{"compound": "SrTl", "space_group": "Pm-3m", "system": "r2SCAN structure", "method": "HSE06 + Boltzmann transport with a constant mean free path", "remark": "not checked against measurements", "Δρ_⊥/ρ_0 (orbital, averaged over three axes, Bλ = 100 T·nm) [%]": 1.4, "Δρ_⊥/ρ_0 (orbital, averaged over three axes, Bλ = 1000 T·nm) [%]": 29, "three-axis-averaged longitudinal orbital magnetoresistance at Bλ = 100 T·nm [%]": 0.47, "three-axis-averaged longitudinal orbital magnetoresistance at Bλ = 1000 T·nm [%]": 5.0}
{"compound": "Zr2PbC MAX phase", "system": "r2SCAN structure", "method": "HSE06 + Boltzmann transport with a constant mean free path", "remark": "not checked against measurements", "Δρ_⊥/ρ_0 (orbital, averaged over three axes, Bλ = 100 T·nm) [%]": 1.3, "Δρ_⊥/ρ_0 (orbital, averaged over three axes, Bλ = 1000 T·nm) [%]": 36, "three-axis-averaged longitudinal orbital magnetoresistance at Bλ = 100 T·nm [%]": 0.67, "three-axis-averaged longitudinal orbital magnetoresistance at Bλ = 1000 T·nm [%]": 11}
{"compound": "Ni5Ga3Sn2", "space_group": "Cmcm, no. 63", "system": "r2SCAN structure, axes a < c < b", "method": "LAK + Boltzmann transport with a constant mean free path", "remark": "not checked against measurements", "Δρ_⊥/ρ_0 (orbital, averaged over three axes, Bλ = 100 T·nm) [%]": 2.9, "Δρ_⊥/ρ_0 (orbital, averaged over three axes, Bλ = 1000 T·nm) [%]": 58, "three-axis-averaged longitudinal orbital magnetoresistance at Bλ = 100 T·nm [%]": 1.5, "three-axis-averaged longitudinal orbital magnetoresistance at Bλ = 1000 T·nm [%]": 21}
{"compound": "CaZn2Ge2", "space_group": "I4/mmm, no. 139", "system": "r2SCAN structure", "method": "PBEsol + Boltzmann transport with a constant mean free path", "remark": "not checked against measurements", "Δρ_⊥/ρ_0 (orbital, averaged over three axes, Bλ = 100 T·nm) [%]": 2.9, "Δρ_⊥/ρ_0 (orbital, averaged over three axes, Bλ = 1000 T·nm) [%]": 68, "three-axis-averaged longitudinal orbital magnetoresistance at Bλ = 100 T·nm [%]": 1.4, "three-axis-averaged longitudinal orbital magnetoresistance at Bλ = 1000 T·nm [%]": 19}
{"compound": "CaGaSn", "space_group": "P63/mmc", "system": "r2SCAN structure", "method": "HSE06 + Boltzmann transport with a constant mean free path", "remark": "not checked against measurements", "Δρ_⊥/ρ_0 (orbital, averaged over three axes, Bλ = 100 T·nm) [%]": 1.4, "Δρ_⊥/ρ_0 (orbital, averaged over three axes, Bλ = 1000 T·nm) [%]": 82, "three-axis-averaged longitudinal orbital magnetoresistance at Bλ = 100 T·nm [%]": 0.27, "three-axis-averaged longitudinal orbital magnetoresistance at Bλ = 1000 T·nm [%]": 4.4}
{"compound": "LuIr3B2", "space_group": "P6/mmm, no. 191", "system": "r2SCAN structure", "method": "r2SCAN with spin–orbit coupling + Boltzmann transport with a constant mean free path", "remark": "not checked against measurements", "Δρ_⊥/ρ_0 (orbital, averaged over three axes, Bλ = 100 T·nm) [%]": 1.9, "Δρ_⊥/ρ_0 (orbital, averaged over three axes, Bλ = 1000 T·nm) [%]": 48, "three-axis-averaged longitudinal orbital magnetoresistance at Bλ = 100 T·nm [%]": 0.77, "three-axis-averaged longitudinal orbital magnetoresistance at Bλ = 1000 T·nm [%]": 13}
{"compound": "Ni2HfSb", "space_group": "P6_3/mmc, no. 194", "system": "r2SCAN structure", "method": "r2SCAN + Boltzmann transport with a constant mean free path", "remark": "not checked against measurements", "Δρ_⊥/ρ_0 (orbital, averaged over three axes, Bλ = 100 T·nm) [%]": 1.5, "Δρ_⊥/ρ_0 (orbital, averaged over three axes, Bλ = 1000 T·nm) [%]": 35, "three-axis-averaged longitudinal orbital magnetoresistance at Bλ = 100 T·nm [%]": 0.44, "three-axis-averaged longitudinal orbital magnetoresistance at Bλ = 1000 T·nm [%]": 11}
{"compound": "ScNiSn", "space_group": "Pnma, no. 62", "system": "r2SCAN structure, axes b < a < c", "method": "PBEsol + Boltzmann transport with a constant mean free path", "remark": "not checked against measurements", "Δρ_⊥/ρ_0 (orbital, averaged over three axes, Bλ = 100 T·nm) [%]": 1.9, "Δρ_⊥/ρ_0 (orbital, averaged over three axes, Bλ = 1000 T·nm) [%]": 40, "three-axis-averaged longitudinal orbital magnetoresistance at Bλ = 100 T·nm [%]": 1.1, "three-axis-averaged longitudinal orbital magnetoresistance at Bλ = 1000 T·nm [%]": 19}